| compound | case | method | remark | nuclear quadrupole coupling constant C_Q of ¹⁷O [MHz] |
|---|---|---|---|---|
| amorphous InGaZnO4 of low density (4.75 g/cm³) | O atom (bonded to 1 In, 1 Ga and 1 Zn; to 2 In, 1 Ga and 1 Zn without the defect; 2.79 Å from the defect) at an O vacancy holding one H (charge -1; as H on metal; the missing O was bonded to 3 In; nearest metals In at 1.6 Å, In at 1.9 Å, In at 2.1 Å, Zn at 3.0 Å and Zn at 3.3 Å) | HSE06 on r2SCAN geometries | such values missed their lab check; a learned potential made the glass; it may ionize in a larger cell; metals trap two of the electrons, and in HSE06 such forms are almost never as stable as charge +1 | 4.64 |